DFT results

Crystal, Symmetry, Theory, E above hull [meV atom⁻¹], Volumetric mass density [g/cc]
Sr2NpO4, Pbam, r2SCAN+U, 0.0, 6.91